r2SCAN meta-GGA predicts that A15 Mo$_{3}$Si has a modulus of rigidity (G) of 141 GPa and a modulus of elasticity of 360 GPa. As measured, Mo3Si (Pm-3n) has a Young's modulus of 295 GPa (A15).
r²SCAN+rVV10 gives the Dy-Au-Bi compound Dy$_{2}$AuBi$_{4}$ in #115 a modulus of rigidity (G) of 27 GPa and a modulus of elasticity of 72 GPa.
r²SCAN+U predicts that YTiNbO6 in P21/c has a modulus of rigidity (G) of 80 GPa and a modulus of elasticity of 206 GPa.
r2SCAN meta-GGA gives GeSi$_{7}$O$_{16}$ in #71 a modulus of rigidity (G) of 214 GPa and a modulus of elasticity of 518 GPa.
r2SCAN meta-GGA gives Zr2TcAl in P4/mmm a modulus of rigidity (G) of 73 GPa and a modulus of elasticity of 186 GPa.
r²SCAN+rVV10 predicts that the indium tantalum sulfide InTa$_{2}$S$_{4}$ in #44 has a modulus of rigidity (G) of 32 GPa and a modulus of elasticity of 81 GPa.
r²SCAN+rVV10 gives the rhodium indium silicide Rh$_{2}$InSi in #59 a modulus of rigidity (G) of 60 GPa and a modulus of elasticity of 160 GPa.
r2SCAN meta-GGA gives Tb4Pt3Zn in Pmm2 a modulus of rigidity (G) of 30 GPa and a modulus of elasticity of 81 GPa.